Calculated properties

[r²SCAN shifted to the HSE06 gap] BaInTaO5 [C2/c]: n(589 nm) at 3° from the a axis = 1.99, real part of the refractive index for E ∥ b at 589 nm = 2.01, RI at 589 nm (close to the ab-plane normal) = 2.02
[r²SCAN+rVV10 shifted to the HSE06 gap] PbCdOF2 [Cmcm, #63]: refractive index na at 589 nm = 2.05, real part of the refractive index for E ∥ b at 589 nm = 2.06, c-axis refractive index at 589 nm = 1.95
[r2SCAN meta-GGA] ThCu4Au [F-43m, #216]: average Th Bader charge = 1.77 e, average Cu Bader charge = -0.22 e, average Au Bader charge = -0.91 e
[r²SCAN+U+rVV10] Fr2NiCl5 [P4/mmm, #123]: magnetic moment per atom = 0.00 μ_B/atom
[r2SCAN meta-GGA] Nb2CoGe [P21/m, #11]: Nb 4d projected DOS at the Fermi level (states/eV per Nb atom) = 0.73, Co 3d projected DOS at the Fermi level (states/eV per Co atom) = 0.83, Ge 4s projected DOS at the Fermi level (states/eV per Ge atom) = 0.014, Ge 4p projected DOS at the Fermi level (states/eV per Ge atom) = 0.15
[r2SCAN meta-GGA] VRhIr2 [Amm2, #38]: bare conduction-electron plasma energy Ep = 4.80 eV, minimum Drude plasma frequency over polarization directions = 4.51 eV, fraction of incident sunlight absorbed by an opaque specimen = 34 %, daylight transmittance of a 10 nm film = 6 %, hyperbolic window width = 0.00 eV, average interband ε₂ between 800 and 2500 nm = 45
[r2SCAN meta-GGA] La2Sc3 [R-3m, #166]: electric field gradient Vzz at La = -5.37 ×10²¹ V/m², asymmetry parameter of the electric field gradient at La = 0.00, absolute value of eQV_zz/h at the lanthanum nucleus = 26.8 MHz, highest NQR transition frequency for La = 5.74 MHz
[r2SCAN meta-GGA] Sc2TiTaN4 [P2/m, #10]: Fermi-level density of states g(EF) in the presence of SOC = 0.34 per eV per atom, cohesive energy including spin-orbit coupling = 6.82 eV atom⁻¹